Calculated properties

Task: estimate the rev-vdW-DF2 result for the reaction Ru(CO)5* + O* → Ru(CO)4* + CO2* on Ru(0001) precovered with 5.0 O per nm² (1.59 nm² cell) (remark: this method missed its lab check on clean surfaces' barriers; the barrier may be far too high, as the path may not begin at the reactant's lowest pose; the clean surface was searched harder than the layer; the clean surface's cell may differ in width; the clean surface's value is doubtful).
Answer: transition-state energy relative to that on the clean surface, both referenced to the gas phase 2.26 eV

Task: estimate the DFT (r2SCAN) result for a pair made of antisite Zn on the Ga sublattice and a N substitutional on O in indium gallium zinc oxide [P2/m, no. 10] (with its cations ordered, on the O site with 2 Ga + 2 Zn neighbours at a mean 2.03 Å, net spin 1 μB at charge -1 and 0 μB at charge -2) (remark: the pair isn't bound at some charges; this method missed its lab check).
Answer: ε(-/2-) − E_v 1.78 eV and E_c − ε(-/2-) 0.01 eV